First-principles data

## Cu<sub>3</sub>Sn(11-20) surface in P6<sub>3</sub>/mmc, no. 194, 13.7 Å thick
BEEF-vdW results
workfunction: 4.62 eV

## ordered FeGe<sub>0.5</sub>Si<sub>0.5</sub>(110) surface in P4/mmm, no. 123, 5.9 Å thick
mTASK results
remark: doubtful
workfunction: 3.92 eV

## ordered ZrIn<sub>0.5</sub>Al<sub>0.5</sub>(100) surface in I-4m2, no. 119, 4.1 Å thick
r2SCAN+D3(BJ)-ATM results
workfunction: 3.80 eV

## Au2CuSn3 in P6322, (11-20) surface, 3.7 Å film
r2SCAN meta-GGA results
workfunction: 4.49 eV

## WCr2, (001) film, about 13 Å thick, with Mo for the outermost Cr
DFT (PBEsol) results
workfunction: 4.20 eV

## GaMnSn(001) surface in I4/mmm, no. 139, 12.2 Å thick
v2-sregTM results
workfunction: 4.78 eV

## Ag2Cu2In in R-3m, (10-11) surface, 5.0 Å film
DFT-LDA results
workfunction: 4.31 eV

## FePPd(100) surface in P4/nmm, no. 129, 7.2 Å thick
MGGAC results
workfunction: 5.08 eV

## TiV<sub>3</sub>(001) surface in Cmcm, no. 63, 10.5 Å thick
vdW-DF-cx results
workfunction: 4.62 eV

## Al<sub>2</sub>AuSc<sub>3</sub>(110) surface in P4/mmm, no. 123, 7.2 Å thick
DFT (PBEsol) results
workfunction: 3.99 eV

## Cr<sub>3</sub>O<sub>8</sub>Zn<sub>2</sub>(100) surface in C2/m, no. 12, 14.2 Å thick
DFT (PBEsol) results
workfunction: 5.30 eV

## NiCu2Al3 in P4/mmm, (101) surface, 11.2 Å film
r2SCAN meta-GGA results
workfunction: 4.26 eV

## CHfTeZr(11-20) surface in P-3m1, no. 164, 3.5 Å thick
rev-vdW-DF2 results
workfunction: 4.10 eV

## MgZrRh in P4/nmm, (100) surface, 6.5 Å film
DFT (PBEsol) results
workfunction: 3.36 eV

## TaZn<sub>8</sub>(100) surface in I4/mmm, no. 139, 16.3 Å thick
r2SCAN meta-GGA results
workfunction: 4.31 eV

## Ni<sub>3</sub>V<sub>2</sub>(001) surface in Cmcm, no. 63, 8.2 Å thick
r2SCAN meta-GGA results
workfunction: 4.72 eV

## Hf<sub>2</sub>Te<sub>6</sub>Ti in R-3, no. 148, ultrathin sheet, 2L
DFT-LDA results
workfunction: 5.10 eV

## Al<sub>3</sub>La<sub>3</sub>Si(010) surface in Imm2, no. 44, 6.6 Å thick
DFT-LDA results
workfunction: 3.34 eV

## C<sub>4</sub>HfNb<sub>2</sub>V(100) surface in I4/mmm, no. 139, 8.9 Å thick
r2SCAN meta-GGA results
remark: doubtful
workfunction: 3.59 eV

## As<sub>2</sub>LaMg<sub>2</sub>, (10-11) surface slab, ≈10-Å-thick layer with the outermost As substituted by Bi, indices in the ordered crystal's lattice basis
vdW-DF results
workfunction: 4.16 eV

## RhRu<sub>5</sub>(10-10) surface in R32, no. 155, 6.7 Å thick
vdW-DF-C09 results
workfunction: 4.44 eV

## Au4Cu5Zn, (100) film, about 13 Å thick (on the ordered crystal's own axes)
WC results
workfunction: 4.71 eV

## Rh3Ga in Pm-3m, (111) surface, 8.8 Å film
HSE06 hybrid DFT results
workfunction: 4.96 eV

## Ta6Zn7 in R-3m, (10-11) surface, 12.8 Å film
HSE06 hybrid DFT results
workfunction: 4.03 eV